When SnGe3Te4 (space group Pmn21, #31) is calculated with r2SCAN+rVV10, the avg. Bader vol. (Sn) is 24.3 Å^3, the avg. Bader vol. (Ge) is 21.6 Å^3 and the avg. Bader vol. (Te) is 34.8 Å^3.
When FrCoCl3 (space group P63/mmc) is calculated with r2SCAN+U+rVV10, the single-crystal elastic constant C11 is 36.4 GPa, the single-crystal elastic constant C12 is 14.2 GPa, the single-crystal elastic constant C13 is 8.9 GPa, the single-crystal elastic constant C33 is 64.0 GPa and the single-crystal elastic constant C44 is 9.2 GPa.
When Sr5Zn2Bi5 (space group C2/m, #12) is calculated with r2SCAN+rVV10, the Zn 3d PDOS per atom integrated over occupied states is 10, the DOS-weighted average of E − EF over occupied Zn 3d states is -7.99 eV, the Bi 6s PDOS per atom integrated over occupied states is 1.8, the DOS-weighted average of E − EF over occupied Bi 6s states is -11.09 eV, the Bi 6p PDOS per atom integrated over occupied states is 4.5 and the DOS-weighted average of E − EF over occupied Bi 6p states is -2.43 eV.
We ran r2SCAN+rVV10 on Cs2CeAs2O6 (space group C2/m, #12) and found that its electric field gradient Vzz at Cs is 12.9 ×10²¹ V/m², its asymmetry parameter of the electric field gradient at Cs is 0.00, its Cs quadrupolar coupling constant CQ (absolute value) is 1.07 MHz, its highest Cs NQR frequency is 0.229 MHz, its electric field gradient Vzz at Ce is 14.1 ×10²¹ V/m² and its asymmetry parameter of the electric field gradient at Ce is 0.03.
When CsRuSe2 (space group C2/c, #15) is calculated with r2SCAN+rVV10, the average net Bader charge per Cs atom is 0.79 e, the average net Bader charge per Ru atom is 0.37 e and the average net Bader charge per Se atom is -0.58 e.
When Bi2NiHfO6 (space group P21/c, #14) is calculated with HSE06, the theoretical band gap Eg is 3.9 eV.
We ran r2SCAN+rVV10 on FrCeCdSe3 (space group Cmcm) and found that its effective mass of electrons is 23.00 m_e.
When Zr2Ag3In3 (space group Pmmm, #47) is calculated with r²SCAN, the 450 nm reflectance is 44 %, the 550 nm reflectance is 44 %, the 633 nm reflectance is 43 % and the 650 nm reflectance is 43 %.
When Y2ScAg (space group Imm2, #44) is calculated with r²SCAN, the average net Bader charge per Ag atom is -2.18 e.
We ran r2SCAN+rVV10 on Rb2SnCl6 (space group Fm-3m) and found that its avg. Bader vol. (Rb) is 27.4 Å^3, its avg. Bader vol. (Sn) is 12.2 Å^3 and its avg. Bader vol. (Cl) is 30.7 Å^3.
We ran r2SCAN+rVV10 on NH4TlBr3 (space group P1, #1) and found that its average volume per atom is 20 Å3/atom.
When C18H24N6O6S2 (space group P-1, #2) is calculated with r2SCAN+rVV10, the E_form is -0.3 eV atom⁻¹.
When Ta7Mo (space group Cmmm) is calculated with r²SCAN, the ρλ along the worst axis is 7.77 ×10⁻¹⁶ Ω m².
We ran r2SCAN+rVV10 on Rb3K2InI6 (space group C2/m) and found that its Rb 4p PDOS per atom integrated over occupied states is 6.0, its Rb 4p-band center vs. VBM (occupied states) is -10.37 eV, its K 3p PDOS per atom integrated over occupied states is 6.0, its K 3p-band center vs. VBM (occupied states) is -13.21 eV, its In 5s PDOS per atom integrated over occupied states is 2.0 and its In 5s-band center vs. VBM (occupied states) is -2.42 eV.
When KCoFe2Cl8 (space group P1, #1) is calculated with r2SCAN+U+rVV10, the local magnetic moment on Co is -2.62 μB.
We ran r²SCAN on Sr2Cu3AuGa4 (space group P-4m2) and found that its E_form is -0.4 eV atom⁻¹.